DFT results

Q: What does DFT-LDA give for a (0001) film of Ni (~12 Å thick, outermost Ni replaced by Co)?
A: The net spin moment is 0.97 μ_B/atom.

Task: estimate the GGA-PBE result for a gamma-FeLiO2(0 0 1) slab (6.3 Å slab) (remark: not the ground state).
Answer: net spin moment 1.01 μ_B/atom

Task: estimate the PW91 result for a CoNiPt2(1 1 0) slab in Pmmm, orthorhombic (8.6 Å slab).
Answer: net spin moment 0.85 μ_B/atom

Q: What does PW91 give for a L12 MnPt3(1 1 1) slab (4.5 Å slab)?
A: The net spin moment is 1.20 μ_B/atom.

Q: What does DFT-LDA give for the (110) surface of CoNi in P4/mmm (6.9 Å film)?
A: The net spin moment is 1.14 μ_B/atom.

Q: What does GGA-PBEsol give for the (110) surface of bcc Fe in Im-3m (9.8 Å film)?
A: The net spin moment is 2.27 μ_B/atom.

Q: What does rev-vdW-DF2 give for a sheet of FeBi2Se4 in R-3m (1 layer)?
A: The net spin moment is 0.57 μ_B/atom.

Q: What does r2SCAN meta-GGA give for a Ni2Pd(10-10) slab in P-3m1, trigonal (4.6 Å slab)?
A: The net spin moment is 0.71 μ_B/atom.

Task: estimate the GGA-PBEsol result for a (100) film of Ge2MoSi2W (around 8 Å in thickness, indices relative to the ordered structure's axes, outermost Ge exchanged for V).
Answer: net spin moment 0.15 μ_B/atom

Q: What does GGA-PBEsol give for a Fe3Ni2(1 0 0) slab in C2/m, monoclinic (5.7 Å slab)?
A: The net spin moment is 1.86 μ_B/atom.

Q: What does GGA-PBE give for a (111) film of Ni3Pd (~8 Å thick, outermost Ni replaced by Co) (remark: doubtful)?
A: The net spin moment is 1.04 μ_B/atom.

Task: estimate the GGA-PBE result for BaCoGe2Mn in Fdd2, orthorhombic (remark: doubtful).
Answer: net spin moment 0.38 μ_B/atom

Task: estimate the GGA-PBEsol result for a B2CoFe(1 0 0) slab in Pmn2_1, orthorhombic (9.0 Å slab).
Answer: net spin moment 0.27 μ_B/atom

Q: What does r2SCAN meta-GGA give for a rutile O2V(0 0 1) slab (7.0 Å slab)?
A: The net spin moment is 0.20 μ_B/atom.

Task: estimate the DFT-LDA result for a fcc Co(1 1 1) slab (12.2 Å slab).
Answer: net spin moment 1.63 μ_B/atom

Q: What does GGA-PBEsol give for the (010) surface of CoFe in Imma (4.0 Å film)?
A: The net spin moment is 2.27 μ_B/atom.

Task: estimate the GGA-PBEsol result for ordered EuSe0.75S0.25 in Pm-3m, cubic.
Answer: net spin moment 3.47 μ_B/atom

Task: estimate the DFT-LDA result for a (101) film of CuO (~8 Å thick, outermost O replaced by S).
Answer: net spin moment 0.00 μ_B/atom

Q: What does GGA-PBE give for a (0001) film of Co2Fe (slab thickness ca. 12 Å, Miller indices {111} referred to the underlying cubic lattice)?
A: The net spin moment is 1.98 μ_B/atom.

Q: What does GGA-PBEsol give for a FeMoSi2(1 0 0) slab in P2_1, monoclinic (9.3 Å slab)?
A: The net spin moment is 0.26 μ_B/atom.

Task: estimate the GGA-PBE result for a (001) film of MnSe (thickness: approx. 10 Å).
Answer: net spin moment 2.03 μ_B/atom

Q: What does vdW-DF-cx give for CrS2 in I-42d, tetragonal?
A: The net spin moment is 0.67 μ_B/atom.

Task: estimate the GGA-PBEsol result for an As2CsFe2(1 0 1) slab in I4/mmm, tetragonal (7.2 Å slab).
Answer: net spin moment 0.62 μ_B/atom

Task: estimate the GGA-PBEsol result for AlDyO3 in R-3c, rhombohedral.
Answer: net spin moment 1.00 μ_B/atom

Q: What does r2SCAN meta-GGA give for a NbSe4V(0 0 1) slab in P2_1/c, monoclinic (11.5 Å slab)?
A: The net spin moment is 0.26 μ_B/atom.

Q: What does r2SCAN+rVV10 give for a sheet of CuNi2I6 in C2/m (1 layer) (remark: not the ground state)?
A: The net spin moment is 0.45 μ_B/atom.

Q: What does DFT-LDA give for a Heusler Co2SnV(1 1 0) slab (8.4 Å slab)?
A: The net spin moment is 0.19 μ_B/atom.

Task: estimate the GGA-PBEsol result for CoFe2Pd in P4/mmm, tetragonal.
Answer: net spin moment 1.91 μ_B/atom

Task: estimate the GGA-PBEsol result for a CoRh(11-20) slab in R-3m, rhombohedral (7.8 Å slab).
Answer: net spin moment 1.13 μ_B/atom

When MnNi2Sn (Fm-3m) is measured, the saturation moment per atom is 1.01 μB (L21).
Q: What does GGA-PBEsol give for L21 MnNi2Sn?
A: The net spin moment is 0.99 μ_B/atom.

Task: estimate the GGA-PBEsol result for Sr3Ti2RuO9 in P-3m1.
Answer: net spin moment 0.13 μ_B/atom

Q: What does RPBE give for an AgCo(11-20) slab in P-6m2, hexagonal (5.4 Å slab)?
A: The net spin moment is 0.88 μ_B/atom.